ωB97M-V/SMD//B3LYP-D4 gives the second intermediate in the aqueous cleavage of the Si-O bond of Si(CH(CH3)2)(OH)2-OSiH3 (a cluster model of a low-k film or a silane's monolayer) by HF with H3O⁺ (3 further explicit waters, etchant at 1 mol/L, its parts already together, associative path; at this point: adduct) a Wiberg index of the scissile Si–O bond to the leaving group of 0.32, an IAO partial charge of the central Si of 1.83 e, a leaving-oxygen IAO charge of -0.84 e and a WBI of the newly formed Si–F bond of 0.54.
ωB97M-V/SMD//B3LYP-D4 gives the second transition state in the aqueous cleavage of the Si-O bond of Si(OSiH3)F2-OSiH3 (a cluster model of SiO2) by OH⁻ with N(CH3)4⁺ (3 further explicit waters, etchant at 1 mol/L, its parts already together, associative path; at this point: Si-O breaks) a Wiberg index of the scissile Si–O bond to the leaving group of 0.14, an IAO partial charge of the central Si of 2.01 e and a leaving-oxygen IAO charge of -1.05 e.
ωB97M-V/SMD//B3LYP-D4 gives the third transition state in the aqueous cleavage of the Si-O bond of SiF3-OSiH3 (a cluster model of SiO2) by H2PO4⁻ (3 further explicit waters, etchant at 1 mol/L, associative path; at this point: 2 H transfers) a Wiberg index of the scissile Si–O bond to the leaving group of 0.50, an IAO partial charge of the central Si of 1.93 e and a leaving-oxygen IAO charge of -0.98 e.
ωB97M-V/SMD//B3LYP-D4 gives the second intermediate in the aqueous cleavage of the Si-O bond of Si(OH)F2-OSi(OH)3 (a cluster model of SiO2) by acid hydrolysis with H3O⁺ (3 further explicit waters, etchant at 1 mol/L, associative path; at this point: adduct) a Wiberg index of the scissile Si–O bond to the leaving group of 0.43, an IAO partial charge of the central Si of 2.01 e and a leaving-oxygen IAO charge of -0.88 e.
ωB97M-V/SMD//B3LYP-D4 gives the first transition state in the aqueous cleavage of the Si-O bond of Si(OPO(OH)2)(OSiH3)2-OSiH3 (a cluster model of SiO2) by water (helped by H3PO4) (3 further explicit waters, etchant at 1 mol/L, associative path; at this point: Si-O forms) a Wiberg index of the scissile Si–O bond to the leaving group of 0.73, an IAO partial charge of the central Si of 1.89 e, a leaving-oxygen IAO charge of -1.00 e and a Wiberg bond index of the forming Si–O bond of 0.24.
ωB97M-V/SMD//B3LYP-D4 gives the first transition state in the aqueous cleavage of the Si-O bond of SiF3-OSi(OSiH3)3 (a cluster model of SiO2) by HF with H3O⁺ (3 further explicit waters, etchant at 1 mol/L, its parts already together, associative path; at this point: Si-F forms and H transfer) a Wiberg index of the scissile Si–O bond to the leaving group of 0.74, an IAO partial charge of the central Si of 2.11 e, a leaving-oxygen IAO charge of -1.00 e and a Wiberg bond index of the forming Si–F bond of 0.16.
ωB97M-V/SMD//B3LYP-D4 predicts that intermediate 2 of the Si(OH)F2-OSiH3 + NH2O⁻ reaction in water (Si–O scission, cluster model of SiO2) (3 further explicit waters, etchant at 1 mol/L, associative path; at this point: adduct) has a Wiberg index of the scissile Si–O bond to the leaving group of 0.53, an IAO partial charge of the central Si of 1.87 e and a leaving-oxygen IAO charge of -1.02 e.
ωB97M-V/SMD//B3LYP-D4 predicts that the first intermediate in the aqueous cleavage of the Si-O bond of Si(OH)2F-OSiH3 (a cluster model of SiO2) by H2O2 (keeping its O-O bond) (3 further explicit waters, etchant at 1 mol/L, associative path; at this point: adduct) has a Wiberg index of the scissile Si–O bond to the leaving group of 0.67, an IAO partial charge of the central Si of 1.91 e and a leaving-oxygen IAO charge of -1.02 e.